{"formula": "Sc2ZnSnN4", "sg": "Pm, No. 6", "case": "neutral Sn-site vacancy, 32-site supercell", "xc": "r2SCAN+D3(BJ)", "remark": "doubtful", "net spin magnetic moment per cell [μB]": 2}